PBE+U predicts that Eu₃Fe₂O₅ (#12) has a formation enthalpy of -2.44 eV/atom.
HSE06 predicts that Nb₃WSi₂C₆ (#156) (remark: doubtful: it includes the strain energy of another functional's geometry) has a formation enthalpy of 0.17 eV/atom.
PBEsol predicts that Sc₂V₃Fe (#194) has a formation enthalpy of 0.03 eV/atom.
HSE06 gives TaMoCr₂C₂ (#6) a formation enthalpy of 0.15 eV/atom.